Calculated properties

* alpha-quartz SiO2 (P3221), Os on Si's site, net spin 0 μB at charge 0 and 1 μB at charge -1, in a metastable form at charge -1: HSE06 (remark: the spin is unsure; a lower electronic state was found) mass-weighted displacement ΔQ between the charge states (0/-1) 5.62 amu^½ Å, largest displacement of an atom between the charge states (0/-1) 0.52 Å
* diamond cubic Si (Fd-3m), C on Si's site next to interstitial Cu, net spin 0 μB at charge +1 and 1 μB at charge 0: r²SCAN (remark: one charge is never the lowest (negative U); the pair isn't bound at some charges) mass-weighted displacement ΔQ between the charge states (+1/0) 0.44 amu^½ Å, largest displacement of an atom between the charge states (+1/0) 0.03 Å
* β-Si<sub>3</sub>N<sub>4</sub>, Ag interstitial (Ag<sub>i</sub>), net spin moment: 0 μB for charge +1, 1 μB for charge 0: r²SCAN mass-weighted displacement ΔQ between the charge states (+1/0) 1.20 amu^½ Å, largest displacement of an atom between the charge states (+1/0) 0.14 Å
* monoclinic HfO<sub>2</sub> (P2<sub>1</sub>/c, No. 14), Hf-site Au (Au<sub>Hf</sub>), net spin moment: 1 μB for charge +2, 0 μB for charge +1: DD-r2SCAN mass-weighted displacement ΔQ between the charge states (+2/+1) 3.14 amu^½ Å, largest displacement of an atom between the charge states (+2/+1) 0.13 Å
* 4H-SiC (P6<sub>3</sub>mc, No. 186), vacancy–vacancy defect pair (V<sub>C</sub>–V<sub>C</sub>), on two quasi-cubic C lattice sites, total spin moment 0 μB in the 0 charge state and 1 μB in the -1 charge state: HSE06 mass-weighted displacement ΔQ between the charge states (0/-1) 1.61 amu^½ Å, largest displacement of an atom between the charge states (0/-1) 0.17 Å
* ZnGaInO<sub>4</sub> (P2/m, No. 10), In monovacancy (V<sub>In</sub>), with an ordered cation distribution, In sublattice site surrounded by 6 O at 2.19 Å on average, net spin moment 1 μB when the charge is -2 and 0 μB when it is -3: r²SCAN mass-weighted displacement ΔQ between the charge states (-2/-3) 0.96 amu^½ Å, largest displacement of an atom between the charge states (-2/-3) 0.04 Å
* GaN, Ga-site Ni (Ni<sub>Ga</sub>), net spin moment: 3 μB for charge 0, 2 μB for charge -1: HSE06 mass-weighted displacement ΔQ between the charge states (0/-1) 1.05 amu^½ Å, largest displacement of an atom between the charge states (0/-1) 0.13 Å